First-principles data

amorphous 3:2:1 indium-gallium-zinc oxide, O atom (neighbours Ga at 1.89 Å (which has 4 O), Zn at 2.12 Å (4 O), In at 2.12 Å (5 O), In at 2.20 Å (5 O); 2.66 Å from the defect) at interstitial H (charge 0; as H on metal; nearest metals Zn at 1.7 Å, Ga at 2.5 Å, In at 2.8 Å, Ga at 2.9 Å and In at 2.9 Å) | HSE06 on r2SCAN geometries (remark: a learned potential made the glass; this form is never the stable one in HSE06) | site-projected s spin magnetisation (PAW sphere): 0.002 electrons | p-electron spin moment of the atom within its PAW sphere: 0.040 electrons
amorphous 1:3:2 indium-gallium-zinc oxide, Ga atom (neighbours O at 1.84, 1.85, 1.86 and 1.92 Å; nearest metal Zn at 2.82 Å; 4.86 Å from the defect) at an O vacancy holding one H (charge 0; as H on metal; the missing O was bonded to 1 Ga and 3 Zn; nearest metals Zn at 1.4 Å, Ga at 1.8 Å, Ga at 3.2 Å, Zn at 3.4 Å and Ga at 3.6 Å) | HSE06 on r2SCAN geometries (remark: a learned potential made the glass; this form is never the stable one in HSE06) | site-projected s spin magnetisation (PAW sphere): 0.004 electrons | p-electron spin moment of the atom within its PAW sphere: 0.004 electrons | net spin of d character in the atom's projector augmented-wave sphere: 0.001 electrons
amorphous 4:2:3 indium-gallium-zinc oxide, O atom (neighbours Ga at 2.05 Å (which has 5 O), In at 2.08 Å (5 O), In at 2.14 Å (4 O); 2.84 Å from the defect) at an O vacancy (charge +1; the missing O was bonded to 3 In; nearest metals In at 1.9 Å, In at 2.2 Å, In at 2.3 Å, Ga at 3.0 Å and Zn at 3.1 Å) | DFT-r2SCAN (remark: a learned potential made the glass; it may ionize in a larger cell; this form is never the stable one in HSE06) | site-projected s spin magnetisation (PAW sphere): 0.005 electrons | p-electron spin moment of the atom within its PAW sphere: 0.053 electrons
amorphous oxide of In and Zn in the atomic ratio 1:1, In atom (neighbours O at 2.10, 2.12, 2.13 and 2.14 Å; nearest metal Zn at 3.22 Å; 2.0 Å from the defect) with the most spin in its sphere at an O vacancy (charge +1; the missing O was bonded to 2 In and 2 Zn; nearest metals Zn at 1.9 Å, In at 2.0 Å, In at 2.1 Å, Zn at 2.3 Å and Zn at 3.1 Å) | LAK on r2SCAN geometries (remark: a learned potential made the glass; it may ionize in a larger cell; this form is never the stable one in HSE06) | site-projected s spin magnetisation (PAW sphere): 0.039 electrons | p-electron spin moment of the atom within its PAW sphere: 0.036 electrons | net spin of d character in the atom's projector augmented-wave sphere: 0.010 electrons
amorphous InGaZnO4 (cooled at 270 K/ps), Ga atom (neighbours O at 1.81, 1.87 and 1.88 Å; H at 1.62 Å; nearest metal Zn at 2.83 Å; 1.62 Å from the defect) at an O vacancy holding one H (charge 0; as H on metal; the missing O was bonded to 2 In and 1 Ga; nearest metals Ga at 1.7 Å, In at 2.3 Å, In at 3.3 Å, Ga at 3.5 Å and Zn at 3.7 Å) | LAK on r2SCAN geometries (remark: a learned potential made the glass; this form is never the stable one in HSE06) | site-projected s spin magnetisation (PAW sphere): 0.003 electrons | p-electron spin moment of the atom within its PAW sphere: 0.005 electrons | net spin of d character in the atom's projector augmented-wave sphere: 0.001 electrons
amorphous oxide of Ga and Zn in the atomic ratio 5:1, Ga atom (neighbours O at 1.86, 1.88, 1.89 and 1.90 Å; nearest metal Ga at 2.95 Å; 4.06 Å from the defect) at an O vacancy (charge +1; the missing O was bonded to 3 Ga; nearest metals Ga at 1.9 Å, Ga at 2.1 Å, Ga at 2.2 Å, Zn at 2.9 Å and Ga at 3.0 Å) | DFT-r2SCAN (remark: a learned potential made the glass; it may ionize in a larger cell; this form is never the stable one in HSE06) | site-projected s spin magnetisation (PAW sphere): 0.007 electrons | p-electron spin moment of the atom within its PAW sphere: 0.004 electrons | net spin of d character in the atom's projector augmented-wave sphere: 0.001 electrons
amorphous 2:1:2 indium-gallium-zinc oxide, Ga atom (neighbours O at 1.91, 1.93, 2.03 and 2.04 Å; H at 1.75 Å; nearest metal In at 2.95 Å; 1.58 Å from the defect) at an O vacancy holding one H (charge 0; as H on metal; the missing O was bonded to 2 In and 1 Ga; nearest metals Ga at 1.6 Å, In at 1.8 Å, In at 3.2 Å, Ga at 3.2 Å and Zn at 3.5 Å) | DFT-r2SCAN (remark: a learned potential made the glass; this form is never the stable one in HSE06) | site-projected s spin magnetisation (PAW sphere): -0.003 electrons | p-electron spin moment of the atom within its PAW sphere: 0.008 electrons | net spin of d character in the atom's projector augmented-wave sphere: 0.013 electrons
amorphous oxide of Ga and Zn in the atomic ratio 2:1, O atom (neighbours Ga at 1.88 Å (which has 4 O), Ga at 1.91 Å (4 O), Ga at 1.93 Å (3 O); 2.57 Å from the defect) at an O vacancy (charge +1; the missing O was bonded to 2 Ga and 1 Zn; nearest metals Zn at 1.9 Å, Ga at 1.9 Å, Ga at 2.5 Å, Ga at 3.1 Å and Ga at 3.2 Å) | HSE06 on r2SCAN geometries (remark: a learned potential made the glass; this form is never the stable one in HSE06) | site-projected s spin magnetisation (PAW sphere): 0.013 electrons | p-electron spin moment of the atom within its PAW sphere: 0.062 electrons
amorphous Ga2O3, Ga atom (neighbours O at 1.83, 1.84, 1.86 and 1.86 Å; nearest metal Ga at 2.93 Å; 4.06 Å from the defect) at an O vacancy (charge +1; the missing O was bonded to 3 Ga; nearest metals Ga at 1.9 Å, Ga at 2.4 Å, Ga at 3.0 Å, Ga at 3.2 Å and Ga at 3.7 Å) | DFT-r2SCAN (remark: a learned potential made the glass; this form is never the stable one in HSE06) | site-projected s spin magnetisation (PAW sphere): 0.002 electrons | p-electron spin moment of the atom within its PAW sphere: 0.002 electrons | net spin of d character in the atom's projector augmented-wave sphere: 0.001 electrons
amorphous In-Zn oxide (In:Zn = 2:1), O atom (neighbours Zn at 2.10 Å (which has 4 O), In at 2.10 Å (5 O), In at 2.15 Å (5 O); 3.13 Å from the defect) at an O vacancy (charge +1; the missing O was bonded to 4 In; nearest metals In at 1.7 Å, In at 2.4 Å, In at 2.5 Å, In at 2.8 Å and Zn at 3.6 Å) | DFT-r2SCAN (remark: a learned potential made the glass; it may ionize in a larger cell; this form is never the stable one in HSE06) | site-projected s spin magnetisation (PAW sphere): 0.006 electrons | p-electron spin moment of the atom within its PAW sphere: 0.062 electrons
amorphous oxide of Ga and Zn in the atomic ratio 1:5, Ga atom (neighbours O at 1.82, 1.85 and 1.86 Å; nearest metal Ga at 2.90 Å; 2.0 Å from the defect) with the most spin in its sphere at an O vacancy (charge +1; the missing O was bonded to 2 Ga and 1 Zn; nearest metals Ga at 1.8 Å, Ga at 2.0 Å, Zn at 2.6 Å, Zn at 3.0 Å and Zn at 3.4 Å) | DFT-r2SCAN (remark: a learned potential made the glass; this form is never the stable one in HSE06) | site-projected s spin magnetisation (PAW sphere): 0.041 electrons | p-electron spin moment of the atom within its PAW sphere: 0.069 electrons | net spin of d character in the atom's projector augmented-wave sphere: 0.013 electrons
amorphous 1:3:6 indium-gallium-zinc oxide, Zn atom (neighbours O at 1.98, 1.98, 1.99 and 2.06 Å; nearest metal Zn at 2.86 Å; 1.88 Å from the defect) at an O vacancy (charge +1; the missing O was bonded to 2 Ga and 2 Zn; nearest metals Ga at 1.8 Å, Zn at 1.9 Å, Ga at 2.4 Å, Zn at 2.4 Å and Ga at 3.5 Å) | LAK on r2SCAN geometries (remark: a learned potential made the glass; this form is never the stable one in HSE06) | site-projected s spin magnetisation (PAW sphere): 0.000 electrons | p-electron spin moment of the atom within its PAW sphere: 0.003 electrons | net spin of d character in the atom's projector augmented-wave sphere: 0.010 electrons
amorphous 1:2:1 indium-gallium-zinc oxide, In atom (neighbours O at 2.08, 2.13, 2.14, 2.18 and 2.20 Å; H at 2.09 Å; nearest metal Ga at 2.91 Å; 2.09 Å from the defect) at an O vacancy holding two H (charge +1; as H2; the missing O was bonded to 2 In, 1 Ga and 1 Zn; nearest metals Zn at 2.3 Å, In at 2.3 Å, In at 2.5 Å, Ga at 2.5 Å and In at 3.3 Å) | DFT-r2SCAN (remark: a learned potential made the glass; this form is never the stable one in HSE06) | site-projected s spin magnetisation (PAW sphere): 0.014 electrons | p-electron spin moment of the atom within its PAW sphere: 0.024 electrons | net spin of d character in the atom's projector augmented-wave sphere: 0.011 electrons
amorphous oxide of Ga and Zn in the atomic ratio 1:2, O atom (neighbours Ga at 1.86 Å (which has 4 O), Zn at 1.92 Å (4 O), Zn at 2.15 Å (4 O), Zn at 2.27 Å (4 O); 2.61 Å from the defect) at an O vacancy (charge +1; the missing O was bonded to 4 Zn; nearest metals Zn at 1.7 Å, Zn at 2.1 Å, Zn at 2.1 Å, Zn at 2.6 Å and Zn at 3.2 Å) | DFT-r2SCAN (remark: a learned potential made the glass; this form is never the stable one in HSE06) | site-projected s spin magnetisation (PAW sphere): 0.010 electrons | p-electron spin moment of the atom within its PAW sphere: 0.035 electrons
amorphous 5:1:6 indium-gallium-zinc oxide, Zn atom (neighbours O at 1.97, 1.99, 2.00 and 2.01 Å; nearest metal Zn at 2.64 Å; 4.08 Å from the defect) at an O vacancy (charge +1; the missing O was bonded to 1 In and 3 Zn; nearest metals In at 1.6 Å, Zn at 2.0 Å, Zn at 2.2 Å, Zn at 2.6 Å and Zn at 3.0 Å) | HSE06 on r2SCAN geometries (remark: a learned potential made the glass; this form is never the stable one in HSE06) | site-projected s spin magnetisation (PAW sphere): 0.002 electrons | p-electron spin moment of the atom within its PAW sphere: 0.002 electrons | net spin of d character in the atom's projector augmented-wave sphere: 0.002 electrons
amorphous In-Zn oxide (In:Zn = 1:3), In atom (neighbours O at 2.03, 2.08, 2.09 and 2.11 Å; nearest metal Zn at 2.98 Å; 2.65 Å from the defect) at interstitial H (charge 0; as H on metal; nearest metals Zn at 1.7 Å, Zn at 1.9 Å, In at 2.1 Å, In at 2.7 Å and Zn at 3.1 Å) | LAK on r2SCAN geometries (remark: a learned potential made the glass; the structure isn't a minimum in HSE06; this form is never the stable one in HSE06) | site-projected s spin magnetisation (PAW sphere): -0.002 electrons | p-electron spin moment of the atom within its PAW sphere: -0.003 electrons | net spin of d character in the atom's projector augmented-wave sphere: 0.000 electrons